Simulation summary

compound	space group	case	method	remark	result	experimental value
T′-La$_2$CuO$_4$	-	Mg substitutional on Cu (Mg$_\text{Cu}$), site fraction 1/5	DFT (r2SCAN)	-	N(E) within ~0.4 eV of E$_F$ 0.080 states/eV per atom	-
AlB2-type ScB2	P6/mmm	(10-11) surface, 4.3 Å film	DFT (r2SCAN)	-	calculated energy band gap 0.00 eV	bulk ScB2 (P6/mmm): band gap 0 eV (a metal, no gap)
ordered Ni$_5$AsTe$_{1.5}$Se$_{0.5}$	Amm2	-	SevenNet-l3i5 (machine-learned potential)	doubtful: it includes the strain energy of another functional's geometry	ΔE$_f$ -0.24 eV/atom	-
PdAgF$_4$	P2$_1$/c	-	DFT-PBEsol	-	N(E) within ~0.4 eV of E$_F$ 0.421 states/eV per atom	-
MgZrAl	P$\bar{6}$2m	-	GAM	-	N(E) within ~0.4 eV of E$_F$ 0.536 states/eV per atom	-
geikielite (MgTiO3)	R-3	(10-11) surface, 4.2 Å film	HISS	-	ionization potential (IP) 6.98 eV	-
Cu$_8$In(110) surface	I4/mmm	11.0 Å thick	hybrid DFT (HSE06)	doubtful: it includes the strain energy of another functional's geometry	surface energy σ 1.48 J/m2	-
ordered Ge$_{0.25}$Si$_{0.75}$(110) surface	I$\bar{4}$2d	H-terminated 7.8 Å slab	LAK	-	ionization potential (IP) 4.91 eV	-
La$_2$IrAg(10$\bar{1}$0) surface	R$\bar{3}$m	12.1 Å thick	DFT (r2SCAN)	-	N(E) within ~0.2 eV of E$_F$ 0.717 states/eV per atom	-
Nb$_3$W$_2$Mo$_2$(10$\bar{1}$1) surface	R$\bar{3}$m	11.5 Å thick	hybrid DFT (HSE06)	-	N(E) within ~0.2 eV of E$_F$ 0.665 states/eV per atom	-
ordered CuIn$_{0.5}$Al$_{0.5}$Se$_2$(100) surface	I$\bar{4}$2m	11.3 Å thick	hybrid DFT (HSE06)	-	calculated energy band gap 1.26 eV	-
Mo$_3$S$_5$Te	Cm	-	HSE06+D3	-	calculated direct band gap 2.111 eV	-
TiTa$_6$Nb$_2$	P$\bar{3}$m1	Mn substitutional on Nb (Mn$_\text{Nb}$), site fraction 1/8	HISS	-	N(E) within ~0.4 eV of E$_F$ 0.942 states/eV per atom	-
Rb2P3	Fmmm	neutral P vacancy (site 1 of 2), 30-atom cell	r2SCAN+D3(BJ)	-	total spin magnetic moment of the cell 1 μB; maximum local spin moment 0.145 μB	-
PdGaO$_2$(11$\bar{2}$0) surface	R$\bar{3}$m	8.8 Å thick	DFT-PBEsol	-	calculated energy band gap 0.00 eV	-
ScPdGa(11$\bar{2}$0) surface	P$\bar{6}$m2	8.7 Å thick	hybrid DFT (HSE06)	-	E$_{vac}$ − E$_F$ 4.30 eV	-
wolframite-type MgWO$_4$	P2/c	Y substitutional on Mg (Y$_\text{Mg}$), site fraction 1/4	DFT (LDA)	-	total spin magnetic moment of the cell 0.999 μB; maximum local spin moment 0.485 μB	-
Sn$_4$PtS$_8$Se$_2$	Cm	P substitutional on Se (P$_\text{Se}$) (site 2 of 2), site fraction 1/4	DFT (r2SCAN)	-	calculated max. energy gap near E$_F$ 0.698 eV; calculated HOMO-LUMO gap 0.124 eV	-
V4Al5Ga	P-1	-	DFT (LDA)	doubtful: it includes the strain energy of another functional's geometry	ΔE$_f$ -0.22 eV/atom	-
Sc3Rh2Al	P4/mmm	-	rev-vdW-DF2	doubtful	N(E) within ~0.2 eV of E$_F$ 0.462 states/eV per atom	-
IrAuSn4	P4/mmm	-	hybrid DFT (HSE06)	doubtful: it includes the strain energy of another functional's geometry	ΔE$_f$ -0.22 eV/atom	-
WAl5	P6322	Nb substituting for Al (site 3 of 3), 1 in 30	TM	doubtful: it includes the strain energy of another functional's geometry	energy of substitution 0.49 eV	-
MgNbPt$_2$	P4/mmm	-	DFT-PBEsol	-	N(E) within ~0.2 eV of E$_F$ 0.386 states/eV per atom; polycrystalline shear modulus in the Voigt-Reuss-Hill approximation 96.71 GPa; Hill-averaged Young's modulus 245.3 GPa; single-crystal elastic constant C11 340.9 GPa; single-crystal elastic constant C12 73.11 GPa; single-crystal elastic constant C13 129.6 GPa	-
Y$_2$CN$_2$O$_2$	P$\bar{3}$m1	Se substitutional on N (Se$_\text{N}$), site fraction 1/18	DFT-PBEsol	-	total spin magnetic moment of the cell 1 μB; maximum local spin moment 0.162 μB	-
Zr2CoPtCu2Al2	P-4m2	-	DFT (r2SCAN)	-	cell volume per atom 15.1 Å^3/atom	-
CoTeI	C2/m	-	hybrid DFT (HSE06)	-	calculated direct band gap 1.306 eV	-
FrScSe2	P63/mmc	Cs substituting for Fr, 1 in 8	DFT (r2SCAN)	-	energy of substitution -0.21 eV	-
Ge$_3$P$_4$	P$\bar{4}$3m	Si substitutional on Ge (Si$_\text{Ge}$), site fraction 1/24	vdW-DF-C09	doubtful: it includes the strain energy of another functional's geometry	energy of substitution -0.38 eV	-
In$_5$AlP$_6$	C2	neutral vacancy on the In sublattice (V$_\text{In}$) (site 2 of 3), 36-atom supercell	r2SCAN+D4	-	calculated max. energy gap near E$_F$ 1.401 eV; calculated HOMO-LUMO gap 0.000 eV	-
wolframite-type GaTaO$_4$	P2/c	Na substitutional on Ta (Na$_\text{Ta}$), site fraction 1/8	DFT (LDA)	-	total spin magnetic moment of the cell 4 μB; maximum local spin moment 0.703 μB	-
HfTaSSe$_3$	Pm	freestanding sheet, 1-layer	HSE06+D3(BJ)	doubtful: it includes the strain energy of another functional's geometry	ΔE$_f$ -1.09 eV/atom	-
Cu$_2$CdSnS$_2$Se$_2$	Fmm2	Pb substitutional on Sn (Pb$_\text{Sn}$), site fraction 1/4	hybrid DFT (HSE06)	-	energy of substitution 0.94 eV	-